DFT results

Cd<sub>2</sub>BeSeTe<sub>2</sub> (I-4m2, No. 119), Be-site Al (Al<sub>Be</sub>), 1 in 5; r2SCAN meta-GGA; computed widest DOS gap near the Fermi level E<sub>F</sub>: 1.328 eV; computed electronic gap between occupied and empty levels: 0.000 eV